DFT results

When monoclinic PdBaO3 (C2/m) is calculated with TASK (remark: doubtful), the mean electron mass is 1.35 electron masses.